First-principles data

Rb<sub>2</sub>TaOCl<sub>5</sub> [No. 107] by HSE06 → theoretical E<sub>g</sub> 3.91 eV
ZnMnTi(PO4)3 [Cc] by HSE06 → theoretical E<sub>g</sub> 2.81 eV
AgCuIn<sub>2</sub>Te<sub>4</sub> [No. 121] by HSE06 → theoretical E<sub>g</sub> 0.72 eV
CsSrMnBr<sub>5</sub> [No. 15] by HSE06 → theoretical E<sub>g</sub> 4.99 eV